Compound; Symmetry; Theory; Result
Ca2HgSb; Amm2; r2SCAN+rVV10; "ε″ (interband, 0.5 eV) 4.8; ε″ (interband, 0.75 eV) 3.5; ε″ (interband, 1 eV) 2.9; ε″ (interband, 1.25 eV) 3.4; ε″ (interband, 1.5 eV) 5.5; ε″ (interband, 2 eV) 14"
TiPt4Al3; Pmma; r2SCAN; "ε″ (interband, 0.5 eV) 77; ε″ (interband, 0.75 eV) 49; ε″ (interband, 1 eV) 42; ε″ (interband, 1.25 eV) 33; ε″ (interband, 1.5 eV) 27; ε″ (interband, 2 eV) 20"
La6As2P3S; C2/m; r2SCAN+rVV10; "ε″ (interband, 3 eV) 7.0; ε″ (interband, 5 eV) 7.7"
Mg11Rh2; I-43m; r2SCAN; "ε″ (interband, 3 eV) 11; ε″ (interband, 5 eV) 2.8"